First-principles data

Within GGA-PBEsol, Co2Pt2Al in C2/m is found to have a formation energy per atom of -0.37 eV/atom.
Within SOGGA11-X, ZnTe in F-43m is found to have a calculated VBM–CBM gap of 3.95 eV. In experiments on it, the band gap is 2.3 eV (300 K).
Co3Ni5 in P2/m was studied in HSE (remark: doubtful: the cell isn't fully relaxed), where its volume equals 11.3 Å^3/atom.
MgGa2O4 in Cmcm was studied in GGA-PBEsol (remark: doubtful), where its hole effective mass m_h* harmonically averaged over directions equals 1.540 mₑ.
CsRb4AgO2Te in P4/mmm was studied in HSE, where its calculated VBM–CBM gap equals 2.41 eV.
Within M06-SX, ordered Si0.5Ge0.5 in P-6m2 (3 GPa) is found to have a calculated VBM–CBM gap of 0.79 eV. When Si0.5Ge0.5 (alloy, amorphous) is measured, the optical gap is 1.45 eV (film, hydrogenated a-Si,Ge:H, about 50 at.% Ge, glow discharge, Tauc plot).
Rh2AgSn in Fm-3m was studied in r2SCAN-L, where its formation energy per atom equals -0.22 eV/atom.
Within PET-MAD-S 1.6 (machine-learned potential), Ga2SeS2 in Cm is found to have a volume of 25.1 Å^3/atom.